DFT results

| crystal | space group | case | theory | remark | result | measured |
|---|---|---|---|---|---|---|
| trigonal RbCdBiF6 | P312 | - | PBEsol | - | ε_∞ (isotropic average) 2.313; static refractive index n(0) averaged over directions 1.521; birefringence Δn (n_e − n_o) -0.125 | - |
| tetragonal Ba2SrCaTe4 | I4/mmm | - | LDA | - | ε_∞ (isotropic average) 6.319; static refractive index n(0) averaged over directions 2.514; birefringence Δn (n_e − n_o) -0.001 | - |
| NaLiCdTiO4 | I-4 | +3% biaxial strain in the (001) plane, other dimensions held | r2SCAN+D3(BJ) | - | ε_∞ (isotropic average) 3.322; static refractive index n(0) averaged over directions 1.823; birefringence Δn (n_e − n_o) 0.046 | - |
| BaCa2Sb2 | P-3m1 | - | EV93 | - | ε_∞ (isotropic average) 7.373; static refractive index n(0) averaged over directions 2.715 | - |
| α-Si3N4 | - | +4.5% (11-20) biaxial strain | r2SCAN+D3(BJ) | - | ε_∞ (isotropic average) 4.142; static refractive index n(0) averaged over directions 2.035 | unstrained Si3N4 (amorphous): electronic permittivity = 4.2; unstrained Si3N4 (α, P31c): refractive index = 2.1 (single crystal) |
| cubic NaAg3HfS4 | P-43m | - | r²SCAN | - | ε_∞ (isotropic average) 4.634; static refractive index n(0) averaged over directions 2.153; birefringence Δn (n_e − n_o) 0.000 | - |
| orthorhombic MgCd3SeTe3 | Pmm2 | uniaxial strain ∥ [010]: +2% | PBEsol | doubtful | ε_∞ (isotropic average) 7.825; static refractive index n(0) averaged over directions 2.797 | - |
| orthorhombic Cd5MgS4Te2 | Pmm2 | - | PBEsol | doubtful | ε_∞ (isotropic average) 6.888; static refractive index n(0) averaged over directions 2.624 | - |
| monoclinic PbSn2ZnS4 | Cm | +1.5% (100) biaxial strain | PBEsol | doubtful | ε_∞ (isotropic average) 12.20; static refractive index n(0) averaged over directions 3.493 | - |
| Mg2SeTe | P4/mmm | - | PBEsol | doubtful | ε_∞ (isotropic average) 7.815; static refractive index n(0) averaged over directions 2.796 | - |
| orthorhombic LiTlCl2 | Cmcm | +3% (010) biaxial strain | SOGGA | - | ε_∞ (isotropic average) 3.616; static refractive index n(0) averaged over directions 1.901 | - |
| hexagonal KGeP | P6_3mc | - | PBEsol | doubtful | ε_∞ (isotropic average) 9.481; static refractive index n(0) averaged over directions 3.079 | - |
| cubic SrSiF6 | Fm-3m | - | N12 | - | ε_∞ (isotropic average) 1.730; static refractive index n(0) averaged over directions 1.315; birefringence Δn (n_e − n_o) 0.000 | - |
| cubic CsKTe | F-43m | - | r²SCAN | - | ε_∞ (isotropic average) 3.276; static refractive index n(0) averaged over directions 1.810; birefringence Δn (n_e − n_o) 0.000 | - |
| monoclinic Ca2AlGaTa2O10 | C2 | - | r2SCAN+D3(BJ) | - | ε_∞ (isotropic average) 3.775; static refractive index n(0) averaged over directions 1.943 | - |
| rhombohedral BiInF6 | R-3 | - | PBEsol | - | ε_∞ (isotropic average) 2.557; static refractive index n(0) averaged over directions 1.599; birefringence Δn (n_e − n_o) 0.016 | - |
| CaP2N4 | Cc | - | r2SCAN+D4 | - | ε_∞ (isotropic average) 4.168; static refractive index n(0) averaged over directions 2.042 | - |
| orthorhombic BeCd3Se2Te2 | Pmm2 | at the lattice parameters of BeMg3Se2Te2 | PBEsol | doubtful | ε_∞ (isotropic average) 8.191; static refractive index n(0) averaged over directions 2.862 | - |
| K2BaMgP2 | P-4m2 | - | PBEsol | doubtful | ε_∞ (isotropic average) 6.891; static refractive index n(0) averaged over directions 2.625 | - |
| trigonal InGa4AlN6 | P3m1 | - | PBEsol | doubtful | ε_∞ (isotropic average) 6.186; static refractive index n(0) averaged over directions 2.487 | - |
| orthorhombic CaYAgTe3 | Cmcm | - | r²SCAN | doubtful | ε_∞ (isotropic average) 8.449; static refractive index n(0) averaged over directions 2.907 | - |
| rhombohedral ZnHfO3 | R3c | uniaxial strain ∥ [1-100]: +1.5% | LDA | - | ε_∞ (isotropic average) 4.740; static refractive index n(0) averaged over directions 2.177 | - |
| monoclinic CaGa4O7 | C2/c | - | r²SCAN | - | ε_∞ (isotropic average) 3.150; static refractive index n(0) averaged over directions 1.775 | - |
| AcCuOTe | P4/nmm | - | r2SCAN+D3(BJ)-ATM | - | ε_∞ (isotropic average) 7.437; static refractive index n(0) averaged over directions 2.727 | - |